First-principles data

* InGaZnO4 in a low-density amorphous state at 4.75 g/cm³, Zn atom (bonded to 4 O; 2.60 Å from the defect) at interstitial H (charge +1; as a hydroxyl; nearest metals Zn at 2.6 Å, Zn at 2.6 Å and In at 3.1 Å): DFT-r2SCAN (remark: such values missed their lab check; a learned potential made the glass; the sign means little, as η is near 1) ⁶⁷Zn quadrupole coupling constant (C_Q) 15.0 MHz, ηQ 0.98
* amorphous In-Ga-Zn-O (In:Ga:Zn = 3:1:2), Zn atom (bonded to 4 O; 3.64 Å from the defect) at an O vacancy (charge +2; the missing O was bonded to 1 In, 1 Ga and 2 Zn; nearest metals Zn at 2.3 Å, In at 2.7 Å, Zn at 2.7 Å, Ga at 2.9 Å and Ga at 3.3 Å): DFT-r2SCAN (remark: such values missed their lab check; a learned potential made the glass) ⁶⁷Zn quadrupole coupling constant (C_Q) -18.5 MHz, ηQ 0.49
* amorphous In-Ga-Zn-O (In:Ga:Zn = 1:1:4), Zn atom (bonded to 4 O at 1.95 to 2.07 Å), pristine, quenched model 4: HSE06 on r2SCAN geometries (remark: such values missed their lab check; a learned potential made the glass; the sign means little, as η is near 1) ⁶⁷Zn quadrupole coupling constant (C_Q) -16.1 MHz
* indium zinc oxide (amorphous, 1 In per 3 Zn), Zn atom (bonded to 4 O at 1.95 to 2.01 Å), pristine, quenched model 1: r2SCAN with semicore states (remark: such values missed their lab check; a learned potential made the glass) ⁶⁷Zn quadrupole coupling constant (C_Q) 10.3 MHz
* amorphous In-Ga-Zn-O (In:Ga:Zn = 5:1:6), Zn atom (bonded to 4 O at 1.91 to 1.99 Å) (the higher in coupling of 2 such), pristine, quenched model 2: r2SCAN with semicore states (remark: such values missed their lab check; a learned potential made the glass) ⁶⁷Zn quadrupole coupling constant (C_Q) -12.4 MHz
* amorphous In-Ga-Zn oxide (In:Ga:Zn = 2:1:1), Zn atom (bonded to 5 O at 1.95 to 2.44 Å), defect-free, quenched sample 6: r2SCAN with semicore states (remark: such values missed their lab check; a learned potential made the glass) ⁶⁷Zn quadrupole coupling constant (C_Q) -18.0 MHz
* gallium zinc oxide (amorphous, 1 Ga per 5 Zn), Zn atom (bonded to 4 O; to 3 O without the defect; 2.71 Å from the defect) at an O vacancy holding one H (charge -1; as H on metal; the missing O was bonded to 1 Ga and 2 Zn; nearest metals Zn at 1.8 Å, Zn at 2.1 Å, Zn at 2.7 Å, Zn at 2.7 Å and Ga at 2.9 Å): LAK on r2SCAN geometries (remark: such values missed their lab check; a learned potential made the glass; metals trap two of the electrons, and in HSE06 such forms are almost never as stable as charge +1) ⁶⁷Zn quadrupole coupling constant (C_Q) 30.1 MHz
* indium zinc oxide (amorphous, 1 In per 5 Zn), Zn atom (bonded to 4 O at 1.94 to 2.01 Å), pristine, quenched model 1: LAK on r2SCAN geometries (remark: such values missed their lab check; a learned potential made the glass; the sign means little, as η is near 1) ⁶⁷Zn quadrupole coupling constant (C_Q) 16.1 MHz